{"compound": "La4RhPTe2", "space_group": "P2/m", "method": "r2SCAN+rVV10", "average Bader volume of La [Å³]": 23.5, "average Bader volume of Rh [Å³]": 33.1, "average Bader volume of P [Å³]": 32.8, "average Bader volume of Te [Å³]": 42.0}
{"compound": "trigonal Mg4La2Ca3", "space_group": "#164", "method": "r2SCAN meta-GGA", "average Bader volume of Ca [Å³]": 18.9, "average Bader volume of La [Å³]": 38.7, "average Bader volume of Mg [Å³]": 40.3}